Simulation summary

formula & symmetry & case & theory & remark & result \\
\hline
LaMgAsO & P4/nmm & - & GGA-PBEsol & - & formation energy -2.0 eV atom⁻¹ \\
ZrInSi$_{2}$ & P4/mmm & - & GGA-PBEsol & - & K$_{0}$ 108 GPa \\
Ba$_{4}$SbI$_{5}$ & C2/m & - & GGA-PBEsol & - & formation energy -1.8 eV atom⁻¹ \\
MoZn$_{2}$ & R$\bar{3}$m & - & PET-MAD-S 1.6 (machine-learned potential) & doubtful: the cell is unstable against strain in DFT & single-crystal elastic constant C44 61.58 GPa; Poisson's ratio from the Hill-averaged bulk and shear moduli 0.334; longitudinal sound speed in the polycrystalline material 4.787 km/s; polycrystalline transverse sound velocity 2.388 km/s; Debye temperature (elastic) 327.5 K \\
CoRuPd$_{4}$Al$_{6}$ & I4/mmm & - & HISS & doubtful: the cells may be in different spin or electronic states, so their differences needn't come from the stated change & mean atomic volume 13 Å³ per atom \\
CaYCuSi & F$\bar{4}$3m & - & PET-OMat-S (machine-learned potential) & - & K$_{0}$ 58 GPa \\
SnSb$_{4}$Te$_{7}$ & P$\bar{3}$m1 & - & r2SCAN+rVV10 & - & lowest zone-center optical phonon frequency (negative if imaginary) 15.48 cm^-1 \\
Ta2PtGa3 & R-3m & - & GGA-PBEsol & - & K$_{0}$ 198 GPa \\
Mg$_{2}$AgInS$_{4}$ & Cm & - & r²SCAN & - & Debye temperature (elastic) 259.8 K \\
InVO$_{4}$ & F$\bar{4}$3m & on the lattice of InTaO4 & GGA-PBEsol & - & lowest zone-center optical phonon frequency (negative if imaginary) 140.4 cm^-1 \\
Rh$_{2}$CdIn$_{3}$ & Fmmm & - & HSE & - & mean atomic volume 21 Å³ per atom \\
Mg$_{2}$Zn$_{4}$S$_{5}$Se & Pmm2 & - & r2SCAN+SOC & - & formation energy -1.0 eV atom⁻¹ \\
Zr$_{4}$GeSi & I422 & -3% biaxial strain in the (100) plane & r²SCAN & - & unit cell dimension c 5.193 Å; ρ$_{calc}$ 6.815 g cm⁻³; mean NN distance 2.728 Å; min. Si–1NN distance 2.597 Å; maximum distance from Si to its first-shell neighbors 2.833 Å; (100) out-of-plane strain 1.903 % \\
NbAs$_{2}$ & C2/m & +0.5% biaxial strain in the (001) plane & optB86b-vdW & - & strain energy 0.782 meV/atom; ⟨σ$_{∥}$⟩ (tension positive) 1.420 GPa \\
SrAl$_{2}$S$_{4}$ & I422 & - & QSGW & - & theoretical energy gap 6.0 eV \\
Ta$_{3}$Al$_{2}$ & P4/mbm & - & GGA-PBEsol & - & density of states within about 0.2 eV of the Fermi energy 0.312 states/eV per atom; G$_{VRH}$ 116.1 GPa; modulus of elasticity (Hill average) 288.0 GPa; single-crystal elastic constant C11 328.6 GPa; single-crystal elastic constant C12 111.0 GPa; single-crystal elastic constant C13 126.9 GPa \\
Sc$_{2}$HfGaC & P4/mmm & - & r²SCAN & - & mean atomic volume 18 Å³ per atom \\
Sr2OIBr & Ima2 & - & WC & - & electron effective mass 0.31 mₑ \\
C$_{4}$N$_{6}$ & Cmce & at 4 GPa & HSE06+D3(BJ) & - & lowest zone-center optical phonon frequency (negative if imaginary) 93.18 cm^-1 \\
MoRh5 & P-62m & on the lattice of MoPd5 & HSE & - & density of states within about 0.2 eV of the Fermi energy 0.760 states/eV per atom \\
CdZn$_{3}$S$_{3}$Se & Pmm2 & - & SevenNet-l3i5+D3(BJ) (machine-learned potential) & - & lowest zone-center optical phonon frequency (negative if imaginary) 51.05 cm^-1 \\
NaCa2SbO & P4/mmm & - & LDA & - & K$_{0}$ 63 GPa \\
SrMg$_{2}$As$_{2}$ & P$\bar{3}$m1 & +1.5% uniaxial strain along [0001] & PET-OMAD-S (machine-learned potential) & - & lattice thermal conductivity (κ$_{xx}$ + κ$_{yy}$ + κ$_{zz}$)/3 at 300 K 5.972 W/mK; lattice contribution to the thermal conductivity normal to the c axis at 300 K 6.009 W/mK; c-axis component of the lattice thermal conductivity tensor at 300 K 5.899 W/mK; directionally averaged lattice thermal conductivity at 300 K without isotope scattering 6.032 W/mK \\
Ti$_{2}$Sn$_{3}$S$_{7}$Se$_{3}$ & P3m1 & +1.5% uniaxial strain along [11-20], other dimensions held & SCAN+rVV10 & doubtful: the cells may differ in a second way, such as a distortion that only some of them made, so their differences needn't come from the stated change & theoretical direct band gap 0.558 eV \\
Mg3 S1 Se1 Te1 & Imm2, #44 & - & GGA-PBEsol & doubtful & hole eff. mass (directional harmonic avg.) 0.706 mₑ \\
LiBaAs & P$\bar{6}$m2 & - & LDA & - & K$_{0}$ 41 GPa \\
Hf$_{4}$SSe$_{5}$Te$_{2}$ & Pm & - & r2SCAN+rVV10 & - & average distance from Hf to its 6 nearest neighbors 2.725 Å \\
WRu$_{3}$Al$_{2}$ & P4/mmm & +2% biaxial strain in the (100) plane, other dimensions held & HISS & - & density of states within about 0.2 eV of the Fermi energy 0.254 states/eV per atom; ⟨σ$_{∥}$⟩ (tension positive) 10.98 GPa \\
ZrPt$_{8}$ & I4/mmm & - & SevenNet-0 (machine-learned potential) & - & mean atomic volume 16 Å³ per atom \\
LaAl$_{4}$AgS$_{8}$ & R3m & - & LC-ωPBE & - & theoretical direct band gap 7.483 eV \\
O & Cmcm & at 1.5 GPa & vdW-DF-cx & - & theoretical energy gap 1.1 eV \\
Sc$_{2}$InN & R$\bar{3}$m & - & HSE & - & single-crystal elastic constant C13 47.36 GPa; single-crystal elastic constant C33 223.4 GPa; single-crystal elastic constant C44 69.92 GPa; Poisson's ratio from the Hill-averaged bulk and shear moduli 0.216; longitudinal sound speed in the polycrystalline material 6.324 km/s; polycrystalline transverse sound velocity 3.807 km/s \\